Calculated properties

We ran DFT (LDA) on a (100) slab of Hf2TaSi2 (ca. 14 Å thick, in the ordered crystal's own setting, outermost Hf sites occupied by Nb) and found that its density of states within about 0.2 eV of the Fermi level is 0.751 states/eV per atom. When a (110) slab of Pt2Ag3 (parent-cubic {210} orientation, thickness of about 9 Å, with replacement of the outermost silver by gold) is calculated with DFT-HSE06, the density of states within about 0.2 eV of the Fermi level is 0.376 states/eV per atom. We ran DFT-HSE06 on the (010) surface of Zr2Ti3RuN6 in C2/m (4.6 Å slab) and found that its density of states within about 0.2 eV of the Fermi level is 0.484 states/eV per atom. When the (110) surface of Mg3La4Y in P4/mmm (13.6 Å slab) is calculated with HSEsol, the density of states within about 0.2 eV of the Fermi level is 1.036 states/eV per atom.